DFT results

With DFT (PBEsol), we obtain for RbSe4TaTl2 in I-42m, No. 121 an energy of formation of -0.7 eV per atom. Calculations on BaSrCuP2 in Cmc21 with DFT-LDA (remark: doubtful: it relaxed to a cell whose proportions differ from the given one's by over 8%) yield an energy of formation of -0.8 eV per atom. With r2SCAN meta-GGA, we obtain for Fe4GaInN2 in P-6m2, No. 187 (remark: doubtful) an energy of formation of 0.1 eV per atom. With HSE06 hybrid DFT, we obtain for V2Pt3 in Cmcm an energy of formation of -0.6 eV per atom. Calculations on CrMg4STe4 in I-4, No. 82 with HSE06 hybrid DFT (remark: doubtful: it includes the strain energy of another functional's geometry) yield an energy of formation of -1.0 eV per atom. With r2SCAN meta-GGA, we obtain for HgIn2Te2 in P21/m, No. 11 (remark: doubtful: this method may have relaxed the cell to another structure than the given one) an energy of formation of -0.3 eV per atom. With DFT-LDA, we obtain for Cr2Ga2Se5 in P-3m1, No. 164 an energy of formation of -0.3 eV per atom. Calculations on Fe3Ni in Immm with PET-OMat-S (machine-learned potential) yield an energy of formation of 0.0 eV per atom. With r2SCAN meta-GGA, we obtain for AsIn8P7 in Fmm2, No. 42 an energy of formation of -0.4 eV per atom. With rMS-RPBEl, we obtain for AgHf4Pt3 in Pm, No. 6 an energy of formation of -0.9 eV per atom. Calculations on As4Hf4IrRh3 in P-43m, No. 215 with HSE06 hybrid DFT (remark: doubtful: it includes the strain energy of another functional's geometry) yield an energy of formation of -1.2 eV per atom. With r²SCAN+D3(BJ), we obtain for CaINSr in P63mc, No. 186 an energy of formation of -1.5 eV per atom. With SevenNet-0 (machine-learned potential), we obtain for Nb3Pd12Ti in P-3m1, No. 164 an energy of formation of -0.5 eV per atom. With RPA@PBEsol, we obtain for FeMn2Ni in P2/m, No. 10 (remark: doubtful: it includes the strain energy of another functional's geometry) an energy of formation of 0.1 eV per atom. With TPSS, we obtain for Hf3Pt in Pm-3n, No. 223 an energy of formation of -0.5 eV per atom. With r2SCAN meta-GGA, we obtain for CGe6Si5 in Pm, No. 6 an energy of formation of 0.2 eV per atom.